Simulation summary

Sn2Si3Ge3 [Pm]
functional: HSE06
remark: doubtful
electron band mass: 0.12 m₀

monoclinic Pb₂TeSe₄S₂ [No. 5]
functional: r2SCAN
computed bandgap: 0.00 eV

tetragonal LuNa₂GaS₄ [No. 82]
functional: SCAN
computed E_g (direct): 3.528 eV

rhombohedral Ga₂NP [No. 160]
functional: PBEsol
electronic density of states near the Fermi level (within about 0.2 eV): 0.082 states/eV per atom
free-carrier plasma energy averaged over all directions: 1.558 eV
ω_p (basal plane): 1.746 eV
intraband plasma frequency ω_p (E ∥ c): 1.090 eV
ρ_0λ averaged over transport directions: 88.92 10⁻¹⁶ Ω m²
ρλ figure of merit for basal-plane transport: 70.27 10⁻¹⁶ Ω m²

Y2CN2O2 [P-3m1], +4.5% shear strain between [11-20] and [1-100]
functional: PBEsol
lowest ω_opt(Γ) (< 0 if imaginary): 119.3 cm⁻¹
average high-frequency dielectric constant: 4.127
orientationally averaged refractive index in the long-wavelength limit: 2.031

tetragonal BaMn₂P₂O [No. 123]
functional: AM05+U+SOC
electronic density of states near the Fermi level (within about 0.4 eV): 0.382 states/eV per atom
max. atomic spin moment m_s: 3.921 μ_B
maximum magnitude of the site-projected orbital moment: 0.003 μ_B

Au2In2Sb [P-3m1], -4.5% uniaxial strain along [11-20]
functional: r2SCAN
a-axis length: 4.567 angstrom
c-axis lattice parameter: 6.940 angstrom
mass density: 10.33 g/cc
average nearest-neighbor distance: 2.805 angstrom
minimum first-shell distance around Au: 2.763 angstrom
d_max from Au to its first coordination shell: 3.008 angstrom

Nb2C [P-3m1], +2.4% biaxial strain in the (10-10) plane, other dimensions held
functional: HSE06
lowest ω_opt(Γ) (< 0 if imaginary): 141.0 cm⁻¹

Sn7S2Se2Te3 [R-3m]
functional: PBEsol
elastic constant C44: 50.52 GPa
polycrystalline Poisson's ratio ν (Hill average): 0.257
longitudinal wave speed c_L in a polycrystal: 3.896 km/s
transverse sound velocity v_t of the polycrystalline aggregate: 2.228 km/s
Debye temperature derived from elastic moduli: 244.6 K

Tl3TeI [C2/m]
functional: r2SCAN+rVV10
mass density: 7.715 g/cc
average nearest-neighbor distance: 3.262 angstrom
a-axis length: 12.51 angstrom
cell parameter along the b axis: 4.609 angstrom
c-axis lattice parameter: 13.50 angstrom
β (conventional cell): 106.3 deg

hexagonal Ni₃In₂Bi [No. 191]
functional: SevenNet-0 (machine-learned potential)
elastic constant C44: 25.83 GPa
polycrystalline Poisson's ratio ν (Hill average): 0.385
longitudinal wave speed c_L in a polycrystal: 3.922 km/s
transverse sound velocity v_t of the polycrystalline aggregate: 1.694 km/s
Debye temperature derived from elastic moduli: 216.9 K

tetragonal CaAuCuGe₂ [No. 119]
functional: LAK
electronic density of states near the Fermi level (within about 0.2 eV): 0.301 states/eV per atom